Simulation summary

ordered In0.5Al0.5Sn [P4/mmm] by r²SCAN → heat of formation 0.2 eV/atom
ZrS3 [P2_1/m], +1% uniaxial strain parallel to [100] by r²SCAN → calculated lowest direct band-gap energy E_dir 1.510 eV [experimental value: unstrained ZrS3 (ZrSe3 type, P21/m): smallest direct gap 2.57 eV (single crystal, E perpendicular to b, optical absorption)]